Simulation summary

At the hybrid DFT (HSE06) level, Be substituting for Sb (5-fold site) in stibnite Sb2S3 (space group Pnma) (1 in 16) (remark: doubtful: it includes the strain energy of another functional's geometry) shows a substitution energy of 0.20 eV. At the DFT-PBEsol level, Sr_Cs (next to 1 Bi, 4 Cs, 3 Rb and 3 Sb) in Cs4Rb2SbBi (space group P-6m2, hexagonal) (1 out of 16) shows a substitution energy of 0.15 eV.